Calculated properties

According to rVV10, hexagonal NbSe<sub>2</sub> (P-6m2) has a unit cell dimension a of 3.511 Å and a c-axis length of 25.43 Å. Experimentally, NbSe2 (P-6m2) has a = 3.449, c = 25.19 Å (layered hexagonal).

According to r²SCAN+D3(BJ), triclinic TiN<sub>3</sub>Cl<sub>3</sub> (P-1) has a unit cell dimension a of 5.790 Å, a unit-cell edge length b of 6.616 Å and a c-axis length of 7.506 Å.

According to r2SCAN, Ga on the Si site (GaSi) in wurtz-stannite Cu<sub>2</sub>FeSiS<sub>4</sub> (sublattice concentration 1/4) has a unit cell dimension a of 7.402 Å, a unit-cell edge length b of 6.375 Å, a c-axis length of 6.118 Å, a ⟨d<sub>NN</sub>⟩ (dopant site, 4-fold coordination) of 2.276 Å and an atomic volume change ΔΩ/Ω<sub>0</sub> of 0.886 %.

According to r2SCAN, Li substituting for Au in SrAu3Ag2 (P6/mmm) (1 in 18) has a unit cell dimension a of 5.665 Å, a c-axis length of 4.585 Å, a ⟨d<sub>NN</sub>⟩ (dopant site, 8-fold coordination) of 2.743 Å and an atomic volume change ΔΩ/Ω<sub>0</sub> of -0.349 %.

According to r2SCAN, Sb on the Sn site (SbSn) in tetragonal perovskite SnTiO<sub>3</sub> (P4mm) (sublattice concentration 1/8) has a unit cell dimension a of 3.817 Å, a c-axis length of 4.526 Å, a ⟨d<sub>NN</sub>⟩ (dopant site, 4-fold coordination) of 2.147 Å and an atomic volume change ΔΩ/Ω<sub>0</sub> of -0.549 %.

According to r2SCAN, Mg<sub>2</sub>Lu Laves phase has a unit cell dimension a of 5.947 Å, a c-axis length of 9.685 Å, a density of 5.006 g/cm³, an average distance from each atom to its closest neighbor of 3.101 Å and a separation of the closest pair of atoms of 2.896 Å. Measurements on Mg2Lu (P63/mmc) find a = 5.96, c = 9.71 Å (MgZn2 type).

According to PBEsol, VCrPt6 (P4/mmm) has a unit cell dimension a of 3.866 Å and a c-axis length of 7.735 Å.

According to r2SCAN, tetragonal TiTa<sub>2</sub>Nb<sub>3</sub>Ru<sub>6</sub> (I4mm) has a unit cell dimension a of 4.328 Å and a c-axis length of 20.08 Å.

According to r2SCAN, H substituting for O (site 1 of 4) in HfW2TiO8 (Cmm2) (6.25% H) has a unit cell dimension a of 6.815 Å, a unit-cell edge length b of 6.863 Å, a c-axis length of 5.832 Å, a ⟨d<sub>NN</sub>⟩ (dopant site, 3-fold coordination) of 2.008 Å and an atomic volume change ΔΩ/Ω<sub>0</sub> of -0.432 %.

At the PBEsol level, a (010) film of TiCoAl4 (about 10 Å thick (on the ordered crystal's own axes)) shows a unit cell dimension a of 3.812 Å, a unit-cell edge length b of 11.39 Å, an average distance from each atom to its closest neighbor of 2.512 Å and a thickness between the outermost atoms of 8.131 Å.

According to r2SCAN, Sn on the vanadium site (Sn<sub>V</sub>) in orthorhombic NaCaVO<sub>4</sub> (Cmcm) (sublattice concentration 1/4) has a unit cell dimension a of 5.917 Å, a unit-cell edge length b of 9.444 Å, a c-axis length of 7.141 Å, a ⟨d<sub>NN</sub>⟩ (dopant site, 4-fold coordination) of 1.943 Å and an atomic volume change ΔΩ/Ω<sub>0</sub> of 2.965 %.

According to r2SCAN, Nb on the Si site (NbSi) in tetragonal Co<sub>2</sub>HfSi<sub>2</sub> (I4/mmm) (sublattice concentration 1/10) has a unit cell dimension a of 3.730 Å, a c-axis length of 9.698 Å, a ⟨d<sub>NN</sub>⟩ (dopant site, 5-fold coordination) of 2.331 Å and an atomic volume change ΔΩ/Ω<sub>0</sub> of 3.245 %.

At the r2SCAN level, monoclinic BaSrPt<sub>2</sub>Al<sub>3</sub> (Cm) (remark: doubtful: two programs disagree under PBEsol) shows a unit cell dimension a of 11.88 Å.

According to r2SCAN, tetragonal Cd<sub>2</sub>Hg<sub>5</sub>Te<sub>7</sub> (I-4m2) has a unit cell dimension a of 4.652 Å and a c-axis length of 45.87 Å.

According to r2SCAN, W on the Ta site (WTa) in a sheet of PtTa<sub>2</sub>Se<sub>6</sub> (sublattice concentration 1/6) has a unit cell dimension a of 3.387 Å, a unit-cell edge length b of 18.96 Å, a thickness between the outermost atoms of 3.893 Å, a ⟨d<sub>NN</sub>⟩ (dopant site, 7-fold coordination) of 2.598 Å and a relative change in area per atom of -1.103 %.

According to r2SCAN, Fe on the Mg site (FeMg) in cubic Ba<sub>2</sub>MgRuO<sub>6</sub> (Fm-3m) (sublattice concentration 1/4) (remark: not the ground state) has a unit cell dimension a of 8.051 Å, a ⟨d<sub>NN</sub>⟩ (dopant site, 6-fold coordination) of 2.035 Å and an atomic volume change ΔΩ/Ω<sub>0</sub> of -0.169 %.

According to r2SCAN, Ru on the Ir site (RuIr) in monoclinic Ba<sub>2</sub>Ir<sub>2</sub>BSn<sub>2</sub> (C2/m) (sublattice concentration 1/8) has a unit cell dimension a of 12.42 Å, a unit-cell edge length b of 4.622 Å, a c-axis length of 8.169 Å, an average distance from the impurity site to its closest neighbour of 1.936 Å and an atomic volume change ΔΩ/Ω<sub>0</sub> of -0.308 %.

According to r2SCAN, Pd12Ag3Ge (P4/mmm) has a unit cell dimension a of 4.002 Å and a c-axis length of 15.26 Å.

According to r2SCAN, Ta on the Hf site (TaHf) in tetragonal HfFe<sub>4</sub>Ge<sub>6</sub> (I-42m) (sublattice concentration 1/4) has a unit cell dimension a of 6.063 Å, a c-axis length of 8.656 Å, a ⟨d<sub>NN</sub>⟩ (dopant site, 16-fold coordination) of 3.007 Å and an atomic volume change ΔΩ/Ω<sub>0</sub> of -0.244 %.

According to r2SCAN, rhombohedral MgY<sub>3</sub>Sc<sub>3</sub>Se<sub>8</sub> (R-3m) has a unit cell dimension a of 7.878 Å and a c-axis length of 19.48 Å.

At the r2SCAN level, F on the O site (FO) (site 3 of 3) in triclinic Y<sub>3</sub>PO<sub>3</sub> (P-1) (sublattice concentration 1/12) shows a unit cell dimension a of 3.697 Å, a unit-cell edge length b of 6.695 Å, a c-axis length of 10.37 Å, a ⟨d<sub>NN</sub>⟩ (dopant site, 4-fold coordination) of 2.413 Å and an atomic volume change ΔΩ/Ω<sub>0</sub> of 0.694 %.

According to r2SCAN, P on the Te site (PTe) (site 5 of 5) in trigonal Zn<sub>8</sub>Se<sub>3</sub>Te<sub>5</sub> (P3m1) (sublattice concentration 1/15) has a unit cell dimension a of 4.167 Å, a c-axis length of 27.59 Å, a ⟨d<sub>NN</sub>⟩ (dopant site, 4-fold coordination) of 2.314 Å and an atomic volume change ΔΩ/Ω<sub>0</sub> of -1.684 %.

According to HSE06, Ga on the Al site (GaAl) in monoclinic AlNbO<sub>4</sub> (25% Ga substitution) has a unit cell dimension a of 12.19 Å, a unit-cell edge length b of 3.771 Å, a c-axis length of 6.493 Å, a ⟨d<sub>NN</sub>⟩ (dopant site, 6-fold coordination) of 1.971 Å and an atomic volume change ΔΩ/Ω<sub>0</sub> of 1.516 %.

According to PBEsol, Ta on the Gd site (TaGd) in anti-ThCr2Si2-type Gd<sub>2</sub>BiO<sub>2</sub> (10% Ta substitution) has a unit cell dimension a of 3.860 Å, a c-axis length of 12.99 Å, a ⟨d<sub>NN</sub>⟩ (dopant site, 4-fold coordination) of 1.984 Å and an atomic volume change ΔΩ/Ω<sub>0</sub> of -4.295 %.